Within HSE12, IrPdCoNiSi2 [Pmm2, no. 25] is found to have a calculated band gap of 0.00 eV.

the SrGeN2 (001) surface [P21/c, no. 14] (7.9 Å thick layer) was studied in r²SCAN+SOC (remark: doubtful: it includes the strain energy of another functional's geometry), where its surface energy equals 1.28 J/m2.

the Sc3C (11-20) surface [R-3m, no. 166] (9.8 Å thick layer) was studied in optB88-vdW (remark: doubtful: it includes the strain energy of another functional's geometry), where its surface energy equals 1.55 J/m2.

A neutral vacant Sc site (Va(Sc)) in Mg9LaSc2 [C2/m, no. 12] (36-atom supercell) was studied in r²SCAN+SOC, where its density of states within about 0.4 eV of the Fermi level equals 0.781 states/eV per atom.

Within MACE-MPA-0 (machine-learned potential), a neutral Cu-on-Al antisite (site 5 of 5) in Ag2Cu5Al5 [P3m1] (48-atom cell, from the pure elements) is found to have a formation energy of -0.20 eV.

Sc substituting for Zr (13-fold site) in Zr6RuBi2 [P31m] (1 in 18) was studied in r2SCAN, where its density of states within about 0.4 eV of the Fermi level equals 0.830 states/eV per atom.

the PtCu4 (001) surface [I4/m, no. 87] (7.4 Å thick layer) was studied in r2SCAN, where its surface energy equals 1.78 J/m2.

Ni substituting for Rh in Mg5RhAg [P4/mmm] (1 in 4) was studied in r2SCAN, where its lattice constant a equals 4.532 Å, its lattice constant c equals 6.666 Å, its mean distance from the doped site to its 8 nearest neighbours equals 2.661 Å and its change in volume per atom equals -0.377 %.

Within r2SCAN, an Al substitutional on Sn (Al(Sn)) in Ag2MnSnS4 [I-4, no. 82] (sublattice concentration 1/4) is found to have a lattice constant a of 5.752 Å, a lattice constant c of 11.14 Å, a mean distance from the doped site to its 4 nearest neighbours of 2.263 Å and a change in volume per atom of -2.356 %.

Within HSE06, a neutral vacant Nb site (Va(Nb)) (site 1 of 2) in Nb4AlC2As [P-6m2, no. 187] (32-atom supercell) is found to have a density of states within about 0.4 eV of the Fermi level of 0.297 states/eV per atom.

Bi2Si3O8Br [P1, no. 1] (long dopant–dopant distance) was studied in LDA, where its calculated widest gap near the Fermi level equals 1.839 eV and its calculated gap between filled and empty levels equals 1.839 eV.

Within r2SCAN, Ca2RuIrO6 [C2/m, no. 12] (remark: doubtful: the run may have ended in a false, metastable or unconverged electronic or spin state) is found to have a formation energy of -1.99 eV/atom.

Within r2SCAN, a neutral Na-on-Al antisite in Na2H4AlO4Cl [P4/nmm] (48-atom cell) is found to have a mean outward shift of the defect site's first shell of neighbours of 0.433 Å and a largest shift of a host atom of 0.433 Å.

Within r²SCAN+rVV10, a Pt substitutional on Ni (Pt(Ni)) in Y2Ni2Ga [Immm, no. 71] (sublattice concentration 1/12) is found to have a density of states within about 0.4 eV of the Fermi level of 0.692 states/eV per atom.

Within PET-OMAD-S (machine-learned potential), an Al substitutional on Ga (Al(Ga)) (5-fold site) in Ba2Zn4Ga3Ge [C222, no. 21] (sublattice concentration 1/9) is found to have a substitution energy of 0.40 eV.

Within PBEsol, the (001) surface of Ta2AlO6 [P42/mnm] (4.5 Å film) is found to have a surface energy of 2.75 J/m2.

Within HSE06, Sr2LaFeO6 [Fm-3m] (remark: not the ground state) is found to have a volume of 14.1 Å³/atom.

Within evGW0@r²SCAN, neutral antisite Al on the In sublattice (Al(In)) (site 2 of 2) in In6AlSb7 [R3, no. 146] (42-atom supercell) is found to have a calculated widest gap near the Fermi level of 0.589 eV and a calculated gap between filled and empty levels of 0.589 eV.

An isolated sheet of AlCl3 (aluminium trichloride) [R-3, no. 148] (4-layer stack) was studied in r²SCAN+D3(BJ), where its electron affinity equals 2.14 eV.

the MgZnIn (11-20) surface [P-6m2, no. 187] (11.6 Å thick layer) was studied in LDA, where its density of states within about 0.2 eV of the Fermi level equals 0.396 states/eV per atom.

A Ta substitutional on Zr (Ta(Zr)) in ZrNi2Si2 [I4/mmm, no. 139] (sublattice concentration 1/5) was studied in r2SCAN, where its substitution energy equals 1.74 eV.

the Cd2OSe (100) surface [Cmc21, no. 36] (3.7 Å thick layer) was studied in MACE-MPA-0 (machine-learned potential), where its surface energy equals 0.24 J/m2.

the Hf2CrSi2 (100) surface [P4/mbm, no. 127] (16.0 Å thick layer) was studied in PBEsol+DMFT, where its calculated band gap equals 0.00 eV.

Within HISS, the BaSr2Fe2O6 (101) surface [I4/mmm, no. 139] (3.8 Å thick layer) (remark: not the ground state; doubtful: this k-mesh is coarse for a metal) is found to have an electron affinity of 1.76 eV.